Within HSE06 hybrid DFT, PdGe<sub>3</sub>Te<sub>4</sub> (space group Imm2, no. 44) is found to have a theoretical SOC-corrected band gap of 0.00 eV.
Within HSE06 hybrid DFT, BiYTe (space group P4/nmm, no. 129) is found to have a theoretical SOC-corrected band gap of 0.00 eV.
BiPd<sub>4</sub>Sr<sub>2</sub>Sb<sub>3</sub> (space group P-4m2, no. 115) was studied in HSE06 hybrid DFT, where its theoretical SOC-corrected band gap equals 0.00 eV.
AuZrHfN (space group Cmcm, no. 63) was studied in r2SCAN meta-GGA, where its theoretical SOC-corrected band gap equals 0.00 eV.
Ag5BiO5 (space group C2/m) was studied in r2SCAN meta-GGA, where its theoretical SOC-corrected band gap equals 0.00 eV.
AgTl<sub>2</sub>Cs<sub>3</sub>Br<sub>9</sub> (space group P-3m1, no. 164) was studied in r2SCAN+rVV10, where its theoretical SOC-corrected band gap equals 0.00 eV.
PtNiCuS<sub>4</sub> (space group Imma, no. 74) was studied in r2SCAN meta-GGA, where its theoretical SOC-corrected band gap equals 0.00 eV.
Within r2SCAN meta-GGA, Sn<sub>2</sub>PtNiMg<sub>2</sub>Li<sub>2</sub> (space group P-4m2, no. 115) is found to have a theoretical SOC-corrected band gap of 0.00 eV.